First-principles data

tetragonal InZn$_5$ (space group #123) by DFT (r2SCAN) -> field gradient Vzz (In) 6.72 ×10²¹ V/m², field gradient's asymmetry (In) 0.00, quadrupole coupling size (In) 125 MHz, highest NQR line (In) 20.9 MHz
Mn2InC (space group P63/mmc) by DFT (r2SCAN) -> electrons per atom (filled shells, C 2p) 3.4, band centre from the Fermi level (filled shells, C 2p) -5.33 eV
tetragonal FeMo$_2$Ta$_3$ (space group #123) by DFT (r2SCAN) -> plasma frequency 4.57 eV, rms Fermi velocity 4.84 ×10⁵ m/s, resistivity times mean free path 12.4 ×10⁻¹⁶ Ω m², lowest plasma frequency 3.23 eV, highest plasma frequency 5.11 eV, resistivity times mean free path along best axis 10.0 ×10⁻¹⁶ Ω m²
hexagonal Ba$_{10}$Ge$_7$O$_3$ (space group #187) by DFT (r2SCAN) -> energy of formation -1.28 eV per atom
Zr2RuPdSb2 (space group I-42d) by DFT (r2SCAN) -> bulk modulus 140 GPa
hexagonal CGe$_3$Mo$_5$ (space group #193) by DFT (r2SCAN) -> plasma frequency 3.13 eV, rms Fermi velocity 2.90 ×10⁵ m/s, resistivity times mean free path 15.7 ×10⁻¹⁶ Ω m², lowest plasma frequency 2.44 eV, highest plasma frequency 4.19 eV, resistivity times mean free path along best axis 9.45 ×10⁻¹⁶ Ω m²
rhombohedral Na$_4$O$_8$Sc$_3$Tc (space group #166) by DFT (r2SCAN) -> electron density of states mass 6.1 m_e, effective density of conduction states at 300 K 3.8e+20 per cm³, distance to the next conduction band of its spin 0.06 eV, hole mass 6.1 m_e, hole density of states mass 6.7 m_e, effective density of valence states at 300 K 4.3e+20 per cm³
tetragonal Cu$_5$Mo (space group #123) by DFT (r2SCAN) -> states at the Fermi level per eV per atom of its element (Mo 4d) 1.04, states at the Fermi level per eV per atom of its element (Cu 3d) 0.13
orthorhombic Bi$_3$Hf$_4$Te (space group #59) by r2SCAN+rVV10 -> field gradient Vzz (Te) 7.58 ×10²¹ V/m², field gradient's asymmetry (Te) 0.32
tetragonal Ag$_2$Al$_4$LaSi (space group #129) by DFT (r2SCAN) -> shear modulus 49.0 GPa, Young's modulus 125 GPa, Poisson ratio 0.27, density 5.24 g/cm³, hydrostatic bulk modulus 90.8 GPa, universal anisotropy index 0.30
triclinic Ca$_2$CrO$_6$W (space group #2) by r2SCAN+U -> calculated band gap 0.78 eV
monoclinic C$_{10}$H$_{10}$CdCl$_4$N$_2$ (space group #15) by r2SCAN+rVV10 -> bulk modulus 27 GPa
CaMg3Zn8 (space group R3m) by DFT (r2SCAN) -> nearest neighbours (Zn–Zn) 2.58 Å, nearest neighbours (Mg–Zn) 3.00 Å, nearest neighbours (Ca–Zn) 3.07 Å
rhombohedral CaPt$_3$ (space group #166) by DFT (r2SCAN) -> colour CIELAB (L*) 84, colour CIELAB (a*) -2, colour CIELAB (b*) 6, colour CIELAB (C*) 6
rhombohedral LaSe$_2$Sr (space group #166) by r2SCAN+rVV10 -> unscreened plasma energy of free electrons 3.80 eV, least unscreened plasma energy over polarisations 3.38 eV, lowest plasmon 1.53 eV, width of clear window above plasmon 0.00 eV, sunlight absorbed by an opaque piece 62 %, daylight through a 10 nm film 83 %
tetragonal AsSiTa (space group #129) by DFT (r2SCAN) -> mean Bader basin volume (Ta) 13.7 Å³, mean Bader basin volume (Si) 15.1 Å³, mean Bader basin volume (As) 19.4 Å³